Computed values

## Ba2TiPbO6 (No. 225)
DFT-HSE06 results
calculated lowest direct bandgap: 2.590 eV

## WSeTe, 2D sheet
HSE06@PBE results
calculated lowest direct bandgap: 1.812 eV